Simulation summary

CsCl-type RhGa by M11-L → electronic density of states near the Fermi level (within about 0.4 eV) 0.507 states/eV per atom
Ti4CO2N in P4/mmm, tetragonal, (1,1) superlattice by LDA → electronic density of states near the Fermi level (within about 0.4 eV) 0.519 states/eV per atom
4Hb-TaS2 in P63/mmc, hexagonal by optB88-vdW → electronic density of states near the Fermi level (within about 0.4 eV) 0.529 states/eV per atom
HfWSi in Pnma by SG4 → electronic density of states near the Fermi level (within about 0.4 eV) 0.400 states/eV per atom
WC2 in R-3m, rhombohedral by vdW-DF3-opt1 → electronic density of states near the Fermi level (within about 0.4 eV) 0.289 states/eV per atom
hcp Ta by vdW-DF-C09 → electronic density of states near the Fermi level (within about 0.4 eV) 1.275 states/eV per atom
Mg4NiPdAl2 in P-6m2, hexagonal, (1,1) superlattice by r2SCAN → electronic density of states near the Fermi level (within about 0.4 eV) 0.327 states/eV per atom
ordered Fe2NiAl0.5Ga0.5 in P-4m2, tetragonal, (2,2) superlattice by LDA → electronic density of states near the Fermi level (within about 0.4 eV) 0.781 states/eV per atom, spin polarization near the Fermi level -32.17 %, largest local spin magnetic moment μ_spin 2.566 μ_B
CdO in Fm-3m, cubic by PBEsol+D3 → electronic density of states near the Fermi level (within about 0.4 eV) 0.285 states/eV per atom
YbNi2As2 in I4/mmm, tetragonal by HSE06 → electronic density of states near the Fermi level (within about 0.4 eV) 0.365 states/eV per atom
1T-HfTe2 in P-3m1 by SCAN+rVV10 → electronic density of states near the Fermi level (within about 0.4 eV) 0.233 states/eV per atom
Pt4CuAl3 in Pmmm, orthorhombic by LDA → electronic density of states near the Fermi level (within about 0.4 eV) 0.289 states/eV per atom
CdHgSe2 in P4/mmm, 1 + 1 superlattice by SCAN → electronic density of states near the Fermi level (within about 0.4 eV) 0.288 states/eV per atom
rock-salt InP in Fm-3m by WC → electronic density of states near the Fermi level (within about 0.4 eV) 0.498 states/eV per atom
Sc2CoNiZn2 in Pmma, 1 + 1 superlattice by WC → electronic density of states near the Fermi level (within about 0.4 eV) 0.855 states/eV per atom
Au2InSn in P-6m2, hexagonal, (3,3) superlattice by r2SCAN → electronic density of states near the Fermi level (within about 0.4 eV) 0.340 states/eV per atom
TiNi2Si2 in I4/mmm, tetragonal by r2SCAN → electronic density of states near the Fermi level (within about 0.4 eV) 0.652 states/eV per atom
ScTiRuCo in P4mm, tetragonal by AM05 → electronic density of states near the Fermi level (within about 0.4 eV) 0.540 states/eV per atom, spin polarization near the Fermi level 5.88 %, largest local spin magnetic moment μ_spin 0.308 μ_B
NbMoNi6 in P-6m2, hexagonal, (1,1) superlattice by PBEsol → electronic density of states near the Fermi level (within about 0.4 eV) 0.800 states/eV per atom
MnCu4ZnGa2 in P4/mmm by HISS → electronic density of states near the Fermi level (within about 0.4 eV) 0.198 states/eV per atom, spin polarization near the Fermi level -5.47 %, largest local spin magnetic moment μ_spin 4.265 μ_B
Sr2CdSi in Amm2 by r2SCAN-L → electronic density of states near the Fermi level (within about 0.4 eV) 0.726 states/eV per atom
ordered SrCuAl0.5Ga0.5N in P4mm, tetragonal, (1,1) superlattice by r2SCAN → electronic density of states near the Fermi level (within about 0.4 eV) 0.296 states/eV per atom
Ir3PtNi2 in P3m1, trigonal by PBEsol → electronic density of states near the Fermi level (within about 0.4 eV) 1.471 states/eV per atom, spin polarization near the Fermi level -22.76 %, largest local spin magnetic moment μ_spin 0.702 μ_B
ordered Sr1.5Ca1.5Zn in Pmma, orthorhombic, (2,2) superlattice by LDA → electronic density of states near the Fermi level (within about 0.4 eV) 0.875 states/eV per atom
Mo4IrRhCo2 in P4/mmm, tetragonal, (1,1) superlattice by r2SCAN → electronic density of states near the Fermi level (within about 0.4 eV) 0.625 states/eV per atom
AgAu in Pm-3m, cubic, (1,1) superlattice by PBEsol → electronic density of states near the Fermi level (within about 0.4 eV) 0.281 states/eV per atom
laitakarite (Bi4Se2S) by LAK → electronic density of states near the Fermi level (within about 0.4 eV) 0.126 states/eV per atom
TiAlRu in Pmmm, orthorhombic, (1,1) superlattice by PBEsol → electronic density of states near the Fermi level (within about 0.4 eV) 0.751 states/eV per atom
Ti6SnPb in P-3, trigonal, (3,3) superlattice by r2SCAN+rVV10 → electronic density of states near the Fermi level (within about 0.4 eV) 1.365 states/eV per atom
SrAg2Pd in Cmcm, orthorhombic by vdW-DF2 → electronic density of states near the Fermi level (within about 0.4 eV) 0.340 states/eV per atom
rocksalt ZnS by LDA → electronic density of states near the Fermi level (within about 0.4 eV) 0.267 states/eV per atom
Cu3Sn in P63/mmc by HSE06 → electronic density of states near the Fermi level (within about 0.4 eV) 0.212 states/eV per atom